Within r2SCAN, Ca3Mg intermetallic (P63/mmc) is found to have an energy of formation of -0.01 eV/atom. Mg6ZnCoO8 (P4/mmm) was studied in r²SCAN+U, where its electron density of states mass equals 18 m_e, its effective density of conduction states at 300 K equals 1.8e+21 per cm³, its distance to the next conduction band of its spin equals 0.16 eV, its hole mass equals 1.5 m_e, its hole density of states mass equals 1.9 m_e and its effective density of valence states at 300 K equals 6.5e+19 per cm³. Within r2SCAN, SrMg5Ge3 (Cmcm) is found to have a nearest neighbours (Mg–Ge) of 2.67 Å, a nearest neighbours (Mg–Mg) of 2.85 Å and a nearest neighbours (Sr–Ge) of 3.34 Å. TaRhB2 (Pnma) was studied in r2SCAN, where its resistivity times mean free path along worst axis equals 24.5 ×10⁻¹⁶ Ω m². SrScAsH2 (Cmcm) was studied in r2SCAN, where its colour CIELAB (L*) equals 64, its colour CIELAB (a*) equals -1, its colour CIELAB (b*) equals -5 and its colour CIELAB (C*) equals 5. F5H2NTe (P21) was studied in r²SCAN+rVV10 shifted to the HSE06 gap, where its refractive index at long wavelengths equals 1.52, its electronic permittivity equals 2.31, its refractive index at 589 nm equals 1.53, its birefringence at long wavelengths equals 0.036, its birefringence at 589 nm equals 0.044 and its Abbe number equals 55. Within r²SCAN+U, the cerium indium tin bromide CeInSn2Br8 (P2/m) is found to have an electrons per atom (filled shells, Ce 5d) of 1.6, an electrons per atom (filled shells, Ce 4f) of 1.2, a band centre from the valence band top (filled shells, Ce 4f) of -0.53 eV, an electrons per atom (filled shells, In 5s) of 1.9, a band centre from the valence band top (filled shells, In 5s) of -2.39 eV and an electrons per atom (filled shells, In 5p) of 0.8. Ti5WRh4 intermetallic (P4/mmm) was studied in r2SCAN, where its resistivity times mean free path along worst axis equals 41.4 ×10⁻¹⁶ Ω m². As2CeK2O6 (P-3m1) was studied in r2SCAN, where its mean Bader charge (K) equals 0.85 e, its mean Bader charge (Ce) equals 2.44 e, its mean Bader charge (As) equals 1.72 e and its mean Bader charge (O) equals -1.26 e. Within r2SCAN, the yttrium rhenium boride Y2ReB6 (Pbam) is found to have a field gradient Vzz (Re) of 10.7 ×10²¹ V/m², a field gradient's asymmetry (Re) of 0.36, a quadrupole coupling size (Re) of 501 MHz and a highest NQR line (Re) of 147 MHz. Sc2TiPt3 intermetallic (Immm) was studied in r2SCAN, where its reflectance (450 nm) equals 45 %, its reflectance (550 nm) equals 53 %, its reflectance (633 nm) equals 51 % and its reflectance (650 nm) equals 51 %. Within r2SCAN, wurtzite-stannite Ag2GeS4Zn is found to have a hole mass (along a) of 0.40 m_e, a hole mass (along c) of 2.5 m_e and a hole mass (along b) of 3.2 m_e.